Calculated properties

When F12 Li2 Ni3 (space group R-3, #148) is calculated with r²SCAN, the ΔE_f is -2.18 eV per atom.